- thermal ALD of Mo on Mo(110) using MoCl$_4$ and Zn(C$_2$H$_5$)$_2$, doses: 10 Pa for 2 s then 100 Pa for 10 s, with 5 s purges: a mean-field microkinetic model on RPBE//rev-vdW-DF2 (worse than guessing on published processes) (remark: this model missed its lab check; no growth of Mo, with solid C favoured; that may be false, as this functional puts deposition too far uphill) net Mo gain per ALD cycle at a substrate temperature of 300 °C 0.0080 atoms/nm²
- thermal ALD of Mo2N on Mo/N-terminated β-Mo2N(001) from Mo(N(CH3)2)4, then (CH3)2NNH2, doses: 10 Pa for 2 s then 100 Pa for 10 s, with 5 s purges: a mean-field microkinetic model on RPBE//rev-vdW-DF2 (worse than guessing on published processes) (remark: this model missed its lab check; the model lacks some of a nitride's states, so a lack of growth may be false; the model has no sink for the precursor's carbon, so any that stays limits growth; saturation is unsure, as dense layers rebuild the surface; no growth of Mo2N; that may be false, as this functional puts deposition too far uphill; not yet steady) net Mo gain per ALD cycle at a substrate temperature of 400 °C 0.00 atoms/nm², net N gain per ALD cycle at a substrate temperature of 400 °C 0.00 atoms/nm²
- thermal MoSi$_2$ ALD on Si-terminated hexagonal MoSi$_2$(10$\bar{1}$1) using a MoF$_5$/SiH$_3$N(CH$_3$)$_2$ pulse sequence, doses: 10 Pa for 2 s then 100 Pa for 10 s, with 5 s purges: a mean-field microkinetic model on rev-vdW-DF2 (worse than guessing on published processes) (remark: this model missed its lab check; saturation is unsure, as dense layers rebuild the surface; self-limited growth, off the film's composition) net Mo gain per ALD cycle at a substrate temperature of 200 °C 0.56 atoms/nm², net Si gain per ALD cycle at a substrate temperature of 200 °C 0.19 atoms/nm²
- thermal ALD of Mo5Si3 on Si-terminated Mo5Si3(110) from MoH2Cp2, then SiH4, doses: 10 Pa for 2 s then 100 Pa for 10 s, with 5 s purges: a mean-field microkinetic model on r2SCAN+rVV10//rev-vdW-DF2 (worse than guessing on published processes) (remark: this model missed its lab check; the model has no sink for the precursor's carbon, so any that stays limits growth; no growth of Mo5Si3, with solid SiC favoured; that may be false, as this functional puts deposition too far uphill) net Mo gain per ALD cycle at a substrate temperature of 200 °C 0.00 atoms/nm², net Si gain per ALD cycle at a substrate temperature of 200 °C 0.00 atoms/nm², net Mo gain per ALD cycle at a substrate temperature of 300 °C 0.00 atoms/nm², net Si gain per ALD cycle at a substrate temperature of 300 °C 0.00 atoms/nm², net Mo gain per ALD cycle at a substrate temperature of 400 °C 0.00 atoms/nm², net Si gain per ALD cycle at a substrate temperature of 400 °C 0.00 atoms/nm²